crystal, theory, energy from the start [eV]
"HfO2: the (−111) surface of monoclinic HfO2 with 1 N, 1 O and 2 H added, structure 4d0846", PBEsol, -4.61
"SiO2: α-quartz with 1 O and 1 P added, and 1 Si removed, in charge state +1, structure 4bde89", PBEsol, -0.15
"Al2O3: the α-Al2O3(0001) surface with 1 F, 1 O and 1 H added, structure 06f787", PBEsol, 0.77
"Si: silicon with 3 P added and 4 Si removed, in charge state +1, structure 351e65", PBEsol, -1.13
"In2O3: In2O3 with 4 F added and 1 O removed, in charge state −1, structure 728cf0", PBEsol, 0.09
"MoS2: monolayer MoS2 with 1 Cl and 1 H added, and 1 S removed, structure df49df", PBEsol, -1.22
"SiC: 4H-SiC with 1 N and 1 H added, structure 61be7c", PBEsol, -1.14